[LAK on r2SCAN geometries] InGaZnO4 in a low-density amorphous state at 4.75 g/cm³, O atom (bonded to 1 In and 2 Ga; to 1 In, 1 Ga and 1 Zn without the defect; 2.60 Å from the defect) at an O vacancy (charge +2; the missing O was bonded to 1 In, 1 Ga and 1 Zn; nearest metals Ga at 2.1 Å, In at 2.5 Å, Zn at 2.5 Å, In at 3.3 Å and Ga at 3.4 Å) (remark: such values missed their lab check; a learned potential made the glass): ¹⁷O C_Q = 4.49 MHz
[LAK on r2SCAN geometries] amorphous In-Ga-Zn-O (In:Ga:Zn = 2:1:1), O atom (bonded to 2 In and 1 Ga; 3.40 Å from the defect) at an O vacancy holding one H (charge +1; as H on metal; the missing O was bonded to 2 In and 1 Ga; nearest metals In at 2.1 Å, In at 2.1 Å, Ga at 2.8 Å, Zn at 3.7 Å and Ga at 3.9 Å) (remark: such values missed their lab check; a learned potential made the glass; includes a lasting rearrangement of the glass): ¹⁷O C_Q = 4.35 MHz
[r2SCAN with semicore states] amorphous In-Ga-Zn-O (In:Ga:Zn = 3:1:2), O atom (bonded to 2 In, 1 Ga and 1 Zn at 1.84 to 2.29 Å), quenched, defect-free, sample ID 1 (remark: such values missed their lab check; a learned potential made the glass): ¹⁷O C_Q = -2.86 MHz
[HSE06 on r2SCAN geometries] amorphous In-Ga-Zn oxide (In:Ga:Zn = 4:1:1), O atom (bonded to 1 In and 2 Zn at 1.92 to 2.04 Å), defect-free, quenched sample 3 (remark: such values missed their lab check; a learned potential made the glass; the sign means little, as η is near 1): ¹⁷O C_Q = -4.24 MHz
[r2SCAN with semicore states] amorphous In-Ga-Zn-O (In:Ga:Zn = 5:1:3), O atom (bonded to 2 In and 2 Zn at 1.98 to 2.17 Å) (the lower in coupling of 2 such), quenched, defect-free, sample ID 1 (remark: such values missed their lab check; a learned potential made the glass): ¹⁷O C_Q = -2.63 MHz
[HSE06 on r2SCAN geometries] amorphous oxide of In and Ga in the atomic ratio 3:1, O atom (bonded to 2 In and 2 Ga; to 2 In and 1 Ga without the defect; 2.37 Å from the defect) at interstitial H (charge -1; as H on metal; nearest metals In at 1.8 Å, In at 1.9 Å, Ga at 2.8 Å, Ga at 3.0 Å and Ga at 3.7 Å) (remark: such values missed their lab check; a learned potential made the glass; usually not the lowest form at this charge): ¹⁷O C_Q = -1.44 MHz
[HSE06 on r2SCAN geometries] amorphous In-Zn oxide (In:Zn = 1:3), O atom (bonded to 2 In and 2 Zn at 1.93 to 2.25 Å), defect-free, quenched sample 1 (remark: such values missed their lab check; a learned potential made the glass; the sign means little, as η is near 1): ¹⁷O C_Q = -2.16 MHz
[LAK on r2SCAN geometries] amorphous oxide of In and Zn in the atomic ratio 1:1, O atom (bonded to 3 In and 1 Zn at 1.90 to 2.38 Å), quenched, defect-free, sample ID 1 (remark: such values missed their lab check; a learned potential made the glass): ¹⁷O C_Q = 2.29 MHz